First-principles data

tetragonal InAl2P3 (#119)
functional: HSE06
calculated direct band gap: 2.541 eV

tetragonal ordered In0.2Al0.8P (#82)
functional: r2SCAN
calculated direct band gap: 2.444 eV